Calculated properties

## La$_{3}$O$_{3}$S [No. 148]
r2SCAN meta-GGA results
stiffness matrix element C$_{11}$: 154 GPa
stiffness matrix element C$_{12}$: 72.6 GPa
stiffness matrix element C$_{13}$: 56.6 GPa
stiffness matrix element C$_{33}$: 133 GPa
stiffness matrix element C$_{44}$: 50.9 GPa
stiffness matrix element C$_{14}$: 0.1 GPa

## strontium diselenite [No. 2]
r2SCAN meta-GGA results
Se 4p orbital occupancy per atom: 2.1
centroid of the occupied Se 4p PDOS (E$_{VBM}$ = 0): -4.66 eV
O 2p orbital occupancy per atom: 4.9
centroid of the occupied O 2p PDOS (E$_{VBM}$ = 0): -2.49 eV